DFT results

1. WMoO6 in P4/mmm, at 10 GPa: r2SCAN+rVV10 calculated minimum direct band gap 0.562 eV
2. GeSi2O6 in C222, +0.5% uniaxial strain along [010]: PBE calculated minimum direct band gap 4.350 eV